Simulation summary

| compound | functional | result |
|---|---|---|
| As_Si at the a-Ti₀.₅₀Si₀.₅₀/Si contact (plane 4, site 4, 4 Si neighbours, sample 15) | DFT (r2SCAN) | ΔV on dopant incorporation 2.87 Å^3; residual ΔE after dopant removal 0.00021 eV; magnitude of the residual volume change ΔV_res after dopant removal 0.11 Å^3 |
| chemisorbed oxygen on Rh/Nb(110) capped with one monolayer of Nb (-2% strain) | HSE06 (our DFT code) | O chemisorption energy at 1/4 ML -5.33 eV; differential Ead of O (θ from 1/4 to 1/2 ML) -4.63 eV; adsorbate-induced work function change at 1/4 ML 0.04 eV |
| oxygen adsorbed on a single atomic layer of rhenium on osmium (0001) | r2SCAN (our DFT code, free layers: 2, k points: 12, layers: 4) | O chemisorption energy at 1/4 ML -3.70 eV |
| Sb_Si at the a-Pt₀.₅₀Si₀.₅₀/Si contact (plane 4, site 1, 4 Si neighbours, sample 3) | DFT (r2SCAN) | ΔV on dopant incorporation 8.19 Å^3; residual ΔE after dopant removal -0.00049 eV; magnitude of the residual volume change ΔV_res after dopant removal 0.055 Å^3 |
| Pd diffusion step at the model B Si(001)–SiO₂ boundary (pathway Si3+–Si3+–O, entry 1, r(Si–Si) = 2.26 Å, θ(Si–O–Si) = 123°) | hybrid DFT (HSE06) | hop reaction energy (EFS − EIS) 1.64 eV; Em 1.68 eV |
| (11-21) GB in Ru | LDA (VASP, on a learned potential's structure, mesh ang: 45) | grain boundary energy 1.09 J/m2 |
| B_Si at the a-Ti₀.₅₀Si₀.₅₀/Si contact (plane 4, site 2, 4 Si neighbours, sample 10) | HSE06 + spin-orbit coupling | ΔE_seg (bulk reference) -0.6 eV; change in electron barrier height (ΔΦB,n) 0.933 eV |
| O* on strained Rh(111) (ε = -2%) | PET-MAD (a learned potential) | O chemisorption energy at 1/4 ML -2.78 eV; differential Ead of O (θ from 1/4 to 1/2 ML) -2.28 eV; incremental adsorption energy of O from 1/2 to 1 ML coverage -0.98 eV; perpendicular O vibrational frequency at 1/4 ML 532 cm⁻¹ |
| Si hopping along O-Si⁴⁺-O in amorphous SiO2, model C (around 33: Si-O-Si 126° and 155°) | HSE06 (VASP, on relaxed structures, force limit: 0.015) | hop reaction energy (EFS − EIS) 0.200 eV |
| As_Si at the a-Mo₀.₃₃Si₀.₆₇/Si contact (plane 4, site 1, 4 Si neighbours, sample 1) | r2SCAN (our DFT code, on VASP's structure, k points: 4) | ΔE_seg (bulk reference) -0.47 eV; change in electron barrier height (ΔΦB,n) -0.568 eV |
| P substituting for Si in atomic plane 1 of the interface between amorphous Ti₀.₃₃(Si,Ge)0.67 and Si₀.₅Ge₀.₅ (site 1, coordinated by 2 Ge and 2 Si, sample 2) | r2SCAN (VASP, unrelaxed) | ΔE_seg (bulk reference) -0.89 eV; change in electron barrier height (ΔΦB,n) -0.300 eV |
| O moving by the Si⁰-Si²⁺-O route (entry no. 30, 2.39 Å Si-Si bond, 141° Si-O-Si bridge) in model A of the SiO₂-on-Si(001) interface with +3.0% applied strain | r2SCAN (VASP, relaxed, arrangements: 3) | hop reaction energy (EFS − EIS) 5.08 eV |
| Sb jump along Si(0)-Si(2+)-O in model A of the SiO₂/Si(001) interface (entry 28, with Si-Si bond length 2.35 Å and Si-O-Si bond angle 141°) | hybrid DFT (HSE06) | E_f (relative to the atom in c-Si) 4.49 eV |
| chemisorbed oxygen on Pt/Pd(111) capped with one monolayer of Pd (-3% strain) | r2SCAN (our DFT code, free layers: 2, k points: 12, layers: 4, spin orbit: False) | O chemisorption energy at 1/4 ML -1.35 eV; differential Ead of O (θ from 1/4 to 1/2 ML) -0.48 eV |
| O-covered Nb(110) | r2SCAN (VASP, four layers) | O chemisorption energy at 1/4 ML -4.99 eV; differential Ead of O (θ from 1/4 to 1/2 ML) -4.79 eV |
| O hopping along O-Ge(for Si⁴⁺)-O in amorphous SiO2, model A (around 49: Si-O-Si 131° and 146°) at -2.2% strain | HSE06 (VASP, on a learned potential's structure, spin orbit: False) | Em 2.25 eV |